{"formula": "orthorhombic ZnAu2SiSe4", "sg": "#31", "xc": "HSE06", "mean atomic volume [A^3/atom]": 25.2}
{"formula": "orthorhombic Pb2SeTe", "sg": "#31", "xc": "HSE06", "mean atomic volume [A^3/atom]": 32.4}
{"formula": "BeHgZn3Te5", "sg": "Imm2", "xc": "MACE-MPA-0 (machine-learned potential)", "mean atomic volume [A^3/atom]": 29.6}
{"formula": "tetragonal InK2CsBr4", "sg": "#139", "xc": "HSEsol", "mean atomic volume [A^3/atom]": 38.5}